First-principles data

Task: estimate the LAK on r2SCAN geometries result for a Ga atom (bonded to 4 O; 3.62 Å from the defect) at an O vacancy (charge 0; the missing O was bonded to 2 In and 1 Zn; nearest metals In at 1.8 Å, In at 1.8 Å, Zn at 2.9 Å, Zn at 3.4 Å and Ga at 3.6 Å) in a-InGaZnO₄ (remark: such values missed their lab check; a learned potential made the glass).
Answer: NQCC C_Q for Ga-71 16.0 MHz